| Crystal | Symmetry | Case | Functional | Result | experiment |
|---|---|---|---|---|---|
| HfRhSi2 | Pmn21 | - | HSE06 | lowest optical-branch frequency at the BZ center (negative for an imaginary mode) 90.68 1/cm | - |
| BiInO3 (bismuth indate) | Pna2_1 | +1% biaxial strain in the (010) plane | HSE06 | lowest optical-branch frequency at the BZ center (negative for an imaginary mode) 27.56 1/cm | - |
| Cd3Mg2Se3Te2 | R3m | - | PBEsol | lowest optical-branch frequency at the BZ center (negative for an imaginary mode) 22.05 1/cm | - |
| powellite (calcium molybdate) | - | +2% uniaxial strain along [001], other dimensions held | PBEsol | lowest optical-branch frequency at the BZ center (negative for an imaginary mode) 100.9 1/cm; average electronic part of the relative permittivity 4.008; n_avg (long-wavelength limit, mean over directions) 2.002; Δn (n_e − n_o) 0.011 | unstrained CaMoO4 (powellite, I41/a): size of the birefringence = 0.011 (at 589 nm); unstrained CaMoO4 (powellite, tetragonal, I41/a): refractive index = 1.974 (at 589 nm) |
| PdCoGe4 | R-3m | -2% biaxial strain in the (0001) plane | PET-OMat-S (machine-learned potential) | lowest optical-branch frequency at the BZ center (negative for an imaginary mode) 69.88 1/cm | - |
| GeSn3Te3Se | Amm2 | - | PBEsol | lowest optical-branch frequency at the BZ center (negative for an imaginary mode) 36.40 1/cm | - |
| MoSSe | Cm | +0.75% biaxial strain in the (100) plane | r2SCAN+D3(BJ) | lowest optical-branch frequency at the BZ center (negative for an imaginary mode) 122.3 1/cm | - |
| Ni2PtY3 | P4/mmm | - | r2SCAN | lowest optical-branch frequency at the BZ center (negative for an imaginary mode) 56.77 1/cm | - |